Calculated properties

Task: estimate the r2SCAN+rVV10 result for rhombohedral Ni4AlPSe4 in R3m, rhombohedral.
Answer: formation enthalpy -0.55 eV atom⁻¹

Q: What does r²SCAN give for rhombohedral ZnMo2O7 in R-3, rhombohedral?
A: The formation enthalpy is -1.99 eV atom⁻¹.